Within CCSD(T)//ωB97X-D3(BJ), the gas-phase ion-pair formation e⁻ + PH2(OEt) → PH(OEt)⁺ + H⁻ + e⁻ (remark: not checked against measurements) is found to have a thermodynamic threshold energy at 0 K of 10.26 eV.

Within LAK on r2SCAN geometries, a Zn atom (bonded to 4 O at 1.90 to 2.05 Å) in amorphous phase of In-Ga-Zn-O with 2:2:1 cation stoichiometry (sample 8, generated by quenching, no defect introduced) (remark: such values missed their lab check; a learned potential made the glass) is found to have an electric quadrupole interaction constant C_Q(⁶⁷Zn) of 24.9 MHz.

Within r2SCAN+rVV10, a wurtzite Al0.67Sc0.33N(0001) film sandwiched between two Pd(111) electrodes under short-circuit boundary conditions (8-cation-layer monodomain film, minority cations ordered in zigzag chains, sharp interfaces, fcc Pd electrodes strained to the film lattice, layer index increasing in the direction of the polarization) (remark: not checked against measurements) is found to have an average Bader charge of the cations in cation plane 7 of 2.23 e and an average Bader charge of the cations in cation plane 8 of 2.16 e.

gaseous SiBrI (name: bromoiodosilylene) was studied in r2SCAN-D4//ωB97X-D3(BJ) (remark: this method's mean absolute error is over its lab check's limit), where its vertical ionisation energy (VIE) equals 9.01 eV.

gaseous TiCpMe3 (name: (cyclopentadienyl)trimethyltitanium) was studied in ωB97X-D3(BJ), where its distance from the Ti centre to the nearest ligand C atom equals 2.078 angstrom, its longest center-to-ligand Ti–C distance equals 2.368 angstrom, its smallest angle between two Ti–C bonds at the same Ti atom equals 103 degrees, its largest ∠C–Ti–C equals 104 degrees and its C–Ti–Cp bond angle equals 115 degrees.

Within ωB97M-V//PBE0-D3(BJ), the gas-phase reaction RhBr3 → RhBr2 + Br (remark: not checked against measurements; unsure, as CCSD(T) disagrees; a ground state's spin is unsure) is found to have a bond dissociation enthalpy at 298 K of 154.8 kJ mol⁻¹, a free energy change ΔG for the reaction at 298 K, 1 bar of 118 kJ mol⁻¹, a free energy change ΔG for the reaction at 500 K, 1 bar of 92 kJ mol⁻¹ and a free energy change ΔG for the reaction at 700 K, 1 bar of 66 kJ mol⁻¹.

The band of the O-H stretch of weakly hydrogen-bonded OH bonded to Si (4 modes per cell) on α-cristobalite SiO2(101) slab bearing 4.9 single silanols (≡Si-OH) per square nanometer of surface (1.6 nm² surface cell) was studied in PBEsol (remark: not checked against measurements; rough, from few k-points), where its in-plane IR intensity per cell (x + y) equals 2100 km/mol.

Within HSE06-D3(BJ)//r2SCAN+rVV10, the etch step (*Si)2(*SiF)CF + F2(g) → (*Si)(*SiF)CF2 + *SiF (F2 breaking the C-Si back bond; C in place of the reacting Si atom) on silicon (100) surface in the 2×1 reconstruction with one fluorine atom at each end of every dimer (cell area 1.18 nm²) (remark: not checked against measurements) is found to have an energy of reaction (infinitely separated reactants to product) of -5.33 eV.